Computed values

compound & symmetry & case & experimental value & theory & remark & result \\
\hline
Ga$_{2}$TeSe & C2/m, #12 & 2D form, 3 monolayers & - & PET-OMAD-S+D3(BJ) (machine-learned potential) & - & cleavage energy 0.49 J m⁻² \\
Ta$_{2}$Nb$_{2}$As$_{3}$P$_{5}$ & P1, #1 & - & - & r²SCAN & - & Θ$_{D}$ (elastic) 488.9 K \\
cesium tetrahydroborate & F$\bar{4}$3m, #216 & (001) face, slab thickness = 14.4 Å & - & HSE & - & ionization potential 7.28 eV \\
Ag2CoSn3Se8 & R-3m & neutral Se vacancy (next to 1 Ag and 3 Sn), 28-atom cell & - & GGA-PBEsol & - & average outward displacement of the defect's nearest neighbors -0.234 Å; maximum host-atom displacement Δr$_{max}$ 1.149 Å \\
Ba$_{2}$NiO$_{4}$ & I4/mmm, #139 & neutral Ba interstitial (Ba$_{i}$), supercell of 35 atoms & - & OFR2 & - & density of electronic states g(E) within roughly 0.4 eV on either side of the Fermi level 0.648 states/eV per atom \\
NpCu$_{2}$Ge$_{2}$ & I4/mmm, #139 & - & ordered moment 1.2 μB (ThCr2Si2 type, for Np) & r²SCAN & - & density of electronic states g(E) within roughly 0.2 eV on either side of the Fermi level 0.847 states/eV per atom; degree of spin polarisation around E$_{F}$ 73.18 %; largest local magnetic moment (spin contribution) 3.707 Bohr magnetons \\
TaNb$_{2}$ & - & film, in (001) orientation,, roughly 10 Å in thickness, outermost Nb sites occupied by Hf & - & r²SCAN & doubtful & density of electronic states g(E) within roughly 0.2 eV on either side of the Fermi level 1.221 states/eV per atom \\
MgAl$_{2}$Se$_{4}$ & I$\bar{4}$, #82 & neutral Al interstitial (Al$_{i}$), supercell size: 35 atoms, reference: pure elements & - & r²SCAN & - & E$_{form}$ 3.38 eV \\
Co$_{5}$Pt$_{2}$Pd & I4/mmm, #139 & Ga-for-Co substitution (Ga$_{Co}$) (next to 8 Co and 4 Pt), sublattice concentration 1/20 & - & PBEsol+DMFT & - & long-time d-shell moment in the paramagnet (maximum over sites) 1.513 Bohr magnetons; max. instantaneous d moment 1.853 Bohr magnetons \\
HfZrCuSi$_{4}$ & Cmcm, #63 & (001) face, slab thickness = 5.5 Å & - & GGA-PBEsol & - & work function Φ 4.39 eV \\
UIr$_{3}$B$_{2}$ & P6/mmm, #191 & Fe-for-Ir substitution (Fe$_{Ir}$), sublattice concentration 1/18 & - & GGA-PBEsol & doubtful & unit-cell edge length a 5.386 Å; c-axis length 3.112 Å; average distance from the dopant site to its 4 nearest neighbors 2.118 Å; relative change in volume per atom -1.132 % \\
Ti$_{2}$CuAl$_{3}$ & R$\bar{3}$m, #166 & neutral Ti antisite on the Cu site (Ti$_{Cu}$), supercell of 48 atoms & - & HISS & - & density of electronic states g(E) within roughly 0.4 eV on either side of the Fermi level 0.520 states/eV per atom \\
chalcopyrite silver aluminum telluride & - & beryllium replacing silver, site fraction 1/10 & - & SevenNet-l3i5 (machine-learned potential) & - & substitution energy 0.02 eV \\
Ti$_{3}$TaW$_{4}$ & Cmm2, #35 & (100) face, slab thickness = 4.7 Å & - & r²SCAN & - & density of electronic states g(E) within roughly 0.2 eV on either side of the Fermi level 1.023 states/eV per atom \\
MnAuZn2 & I-4m2 & (100) surface, 8.0 Å film & - & GGA-PBEsol & - & work function Φ 4.46 eV \\
WAlO4 & C2/m & P substituting for O (site 1 of 3), 6.25% P & - & GGA-PBEsol & doubtful & net magnetic moment of the simulation cell (spin only) 0.500 Bohr magnetons; largest local magnetic moment (spin contribution) 0.087 Bohr magnetons \\